{"compound": "monoclinic Cs₂KPdCl₅F", "space_group": "Cm", "system": "fixed Rb₂KPdCl₅F cell", "method": "PBEsol+DMFT", "largest paramagnetic-state d-shell local moment at long times [μ_B]": 0.678, "maximum instantaneous local moment of a d shell [μ_B]": 1.155}
{"compound": "Ca4Bi2O", "space_group": "I4/mmm", "method": "DFT-LDA", "cell volume per atom [Å³ per atom]": 25}
{"compound": "rock-salt BaTe", "space_group": "Fm-3m", "system": "-0.75% biaxial strain in the (001) plane", "method": "HSE06 hybrid DFT", "calculated bandgap [eV]": 2.3}
{"compound": "YRuSi", "space_group": "P-6m2", "method": "PET-OMAD-S (machine-learned potential)", "remark": "without LO-TO splitting", "highest-frequency Γ mode without LO–TO splitting [cm-1]": 391}
{"compound": "trigonal PbSiTe₃", "space_group": "P3̄1m", "method": "rVV10", "E_form [eV/atom]": -0.1}
{"compound": "ZrZnInAl", "space_group": "Pmmm", "method": "HSE12s", "cell volume per atom [Å³ per atom]": 19}
{"compound": "triclinic ordered Sr₀.₅Ca₀.₅Sb₂", "space_group": "P1̄", "system": "(001) biaxial strain, ε = +1%", "method": "mBEEF", "mean in-plane normal stress in the tension-positive convention [GPa]": 0.571}
{"compound": "tetragonal LaTi₂Al₄", "space_group": "I4/mmm", "method": "WC", "cell volume per atom [Å³ per atom]": 19}
{"compound": "orthorhombic Ir₂RhAg", "space_group": "Pmm2", "method": "DFT (PBEsol)", "lowest optical-branch frequency at the BZ center (negative for an imaginary mode) [cm-1]": 109.1, "e-ph coupling constant": 0.320, "mean free path le of conduction electrons at 300 K [nm]": 6.274}
{"compound": "cubic Ba₂LaFeO₆", "space_group": "Fm3̄m", "system": "fixed Ba₂ScFeO₆ cell", "method": "r2SCAN-L", "magnetic moment [μB/atom]": 0.3}
{"compound": "tetragonal In₃GaAl₂Sb₆", "space_group": "P4̄m2", "method": "r2SCAN meta-GGA", "a-axis length [Å]": 4.493, "length of lattice vector c [Å]": 19.08, "mass density [g/cm³]": 5.169, "average nearest-neighbor distance [Å]": 2.722}
{"compound": "Sr3Bi2O8", "space_group": "R-3m", "system": "on the lattice of Sr3V2O8", "method": "DFT (PBEsol)", "remark": "without LO-TO splitting", "highest-frequency Γ mode without LO–TO splitting [cm-1]": 824}
{"compound": "orthorhombic CuInSSe", "space_group": "I2₁2₁2₁", "system": "-2.25% strain along [001], no Poisson relaxation", "method": "r2SCAN+SOC", "energy relative to the unstrained structure [meV/atom]": 3.249, "uniaxial stress (tension positive) [GPa]": -2.046}
{"compound": "tetragonal Al₂NP", "space_group": "P4̄m2", "method": "HSE06 hybrid DFT", "S-wave velocity of the polycrystalline material [km/s]": 4.986, "ΘD (elastic) [K]": 676.0}
{"compound": "tetragonal ZrGeO₄", "space_group": "I4₁/amd", "system": "(001) biaxial strain, ε∥ = +1%, ε⊥ = 0", "method": "DD-r2SCANH", "calculated smallest direct gap [eV]": 7.293}
{"compound": "YScCu2Ga2", "space_group": "P-3m1", "system": "at 9 GPa", "method": "vdW-DF-cx", "calculated bandgap [eV]": 0.0}
{"compound": "trigonal MgBe₂P₂", "space_group": "P3̄m1", "method": "LAK", "calculated smallest direct gap [eV]": 3.391}
{"compound": "monoclinic Pb₄SnS₅", "space_group": "C2/m", "method": "PET-MAD-S 1.6 (machine-learned potential)", "E_form [eV/atom]": -0.6}
{"compound": "tetragonal TiNbVBi", "space_group": "I4/mmm", "system": "(100) biaxial strain, ε = -0.5%", "method": "DFT (PBEsol)", "remark": "without LO-TO splitting", "highest-frequency Γ mode without LO–TO splitting [cm-1]": 255}
{"compound": "triclinic K₆B₂AsP₃", "space_group": "P1", "method": "BEEF-vdW", "hole conductivity effective mass (directional harmonic mean) [m_e]": 1.205, "enthalpy of mixing ΔH_mix from the C2/c end members K₃BP₂ and K₃BAs₂ [meV/atom]": 0.543}
{"compound": "cubic ZrAuIn", "space_group": "F4̄3m", "method": "SCAN", "cell volume per atom [Å³ per atom]": 22}
{"compound": "monoclinic CoInSi", "space_group": "P2₁/m", "method": "HSE06 hybrid DFT", "E_form [eV/atom]": 0.0}
{"compound": "Al2PSb", "space_group": "P3m1", "system": "+3% uniaxial strain along [11-20], other dimensions held", "method": "revPBE0", "calculated smallest direct gap [eV]": 1.422}
{"compound": "tetragonal Ni₂Cu₂Al", "space_group": "I4/mmm", "system": "(001) biaxial strain, ε = -1%", "method": "r2SCAN+rVV10", "N(E) within ~0.2 eV of EF [states/eV per atom]": 0.401, "energy relative to the unstrained structure [meV/atom]": 0.689, "mean in-plane normal stress in the tension-positive convention [GPa]": -0.774}
{"compound": "MgCu2SiSe4", "space_group": "Pmn21", "system": "+1.2% uniaxial strain along [010]", "method": "r2SCAN meta-GGA", "energy relative to the unstrained structure [meV/atom]": 0.668, "uniaxial stress (tension positive) [GPa]": 0.815}
{"compound": "tetragonal Ni₂B", "space_group": "I4/mcm", "method": "r2SCAN meta-GGA", "remark": "without LO-TO splitting", "highest-frequency Γ mode without LO–TO splitting [cm-1]": 497}
{"compound": "cubic Nb₂CrMn", "space_group": "Fm3̄m", "method": "r2SCAN meta-GGA", "E_form [eV/atom]": 0.1}
{"compound": "cubic FrKTiCl₆", "space_group": "F4̄3m", "method": "PET-MAD-S 1.6 (machine-learned potential)", "E_form [eV/atom]": -2.1}
{"compound": "trigonal In₂AlP₂Sb", "space_group": "P3̄m1", "method": "PET-MAD-S 1.6 (machine-learned potential)", "E_form [eV/atom]": -0.1}
{"compound": "tetragonal Ta₂Ir", "space_group": "I4/mcm", "method": "DFT (PBEsol)", "N(E) within ~0.2 eV of EF [states/eV per atom]": 0.814, "Hill-averaged shear modulus GH [GPa]": 84.92, "Young's modulus (Voigt–Reuss–Hill average) [GPa]": 229.7, "stiffness matrix element C11 [GPa]": 381.0, "stiffness matrix element C12 [GPa]": 221.0, "stiffness matrix element C13 [GPa]": 169.2}
{"compound": "orthorhombic Nb₂AlSiGe", "space_group": "Imm2", "method": "BLYP", "remark": "doubtful: it relaxed to a cell whose proportions differ from the given one's by over 8%", "cell volume per atom [Å³ per atom]": 17}
{"compound": "LaPdZnSi2", "space_group": "I-4m2", "system": "on the lattice of LaPdZnGe2", "method": "DFT (PBEsol)", "calculated bandgap [eV]": 0.0}